Compound & Space group & System & Functional & Result \\
\hline
monoclinic Rb3NpO4(OH)2·3H2O & C2/c & - & r2SCAN meta-GGA & net spin moment 0.00 Bohr magnetons per atom \\
monoclinic SrLaAgTe3 & C2/m & - & HSE06 hybrid DFT & calculated smallest valence-to-conduction band separation at the same k-point 1.30 eV; calculated fundamental gap including spin–orbit effects 1.07 eV; calculated direct band gap with SOC 1.22 eV \\
orthorhombic Cu3Au8Zn2 & Cmmm & - & r2SCAN meta-GGA & average QTAIM charge of Cu 0.36 e; average QTAIM charge of Au -0.30 e; average QTAIM charge of Zn 0.65 e \\
monoclinic K2BaPaTe4 & P2/m & - & r2SCAN+rVV10 & calculated E_gap 0.80 eV \\
CsSeO2Cl & P21/m & - & r2SCAN meta-GGA & average Bader volume of Cs 37.6 Å3; average Bader volume of Se 18.4 Å3; average Bader volume of Cl 33.2 Å3; average Bader volume of O 19.8 Å3 \\
tetragonal Sc2MgInC & P4/mmm & - & r2SCAN meta-GGA & shear elastic modulus 67.1 GPa; modulus of elasticity 162 GPa; Poisson's coefficient ν 0.21; density 4.37 g/cm³; K 90.8 GPa; elastic anisotropy (universal index) 0.10 \\
orthorhombic PdCu5Zn6 & Cmmm & - & r2SCAN meta-GGA & calculated E_gap 0.00 eV \\
C18H22NiO14 & P-1 & - & r2SCAN+rVV10 shifted to the HSE06 gap & optical absorption edge at 1 μm⁻¹ (direct transitions only) 3.91 eV; calculated blueshift of the absorption onset from the bandgap 0.00 eV; optical absorption edge at 10 μm⁻¹ (direct transitions only) 4.01 eV; direct optical absorption coefficient α at λ = 589 nm 0.00 per μm; ideal PCE at 0.5 μm absorber thickness (direct transitions only) 0.1 % \\
monoclinic RbK2ZrF7 & Cm & - & HSE06 hybrid DFT & calculated smallest valence-to-conduction band separation at the same k-point 8.46 eV; calculated fundamental gap including spin–orbit effects 8.43 eV \\
Sr4Pd4Al & P42/n & - & r2SCAN meta-GGA & reflectivity at 450 nm 43 %; reflectivity at 550 nm 51 %; reflectivity at 633 nm 59 %; reflectivity at 650 nm 58 % \\
double perovskite Sr2YbSbO6 & - & recoil-free γ-ray resonance absorption by antimony-121 & r2SCAN meta-GGA & Sb isomer shift relative to InSb 8.39 mm/s; e²qQ for Sb 0.33 mm/s; electric field gradient Vzz at Sb 0.76 ×10²¹ V/m²; ηQ(Sb) 0.98 \\
monoclinic SrLaMnRuO6 & Pc & - & r2SCAN+U & average Bader volume of Sr 15.6 Å3; average Bader volume of La 17.7 Å3; average Bader volume of Mn 8.8 Å3; average Bader volume of Ru 9.8 Å3; average Bader volume of O 12.4 Å3 \\
RbK(BH4)2 & R-3m & - & r2SCAN meta-GGA & Rb 4p electron count per atom (filled states) 6.0; rubidium 4p band centre (filled states only, valence band top at zero) -8.06 eV; K 3p electron count per atom (filled states) 6.0; potassium 3p band centre (filled states only, valence band top at zero) -10.73 eV; B 2p electron count per atom (filled states) 2.9; boron 2p band centre (filled states only, valence band top at zero) -0.48 eV \\
Cs2CeW3O12 & R-3m & - & r2SCAN meta-GGA & in-plane (ab) electron effective mass 16 m_e; effective mass of electrons along the crystallographic c axis 6.1 m_e \\
monoclinic BaScBSe4 & P2_1/m & - & r2SCAN + SOC & r2SCAN band gap with spin-orbit coupling 1.31 eV \\
trigonal AgInGa2Cl8 & P-3 & - & r2SCAN+rVV10 shifted to the HSE06 gap & optical absorption edge at 1 μm⁻¹ (direct transitions only) 5.17 eV; calculated blueshift of the absorption onset from the bandgap 0.44 eV; optical absorption edge at 10 μm⁻¹ (direct transitions only) 5.64 eV; direct optical absorption coefficient α at λ = 589 nm 0.00 per μm; ideal PCE at 0.5 μm absorber thickness (direct transitions only) 0.0 % \\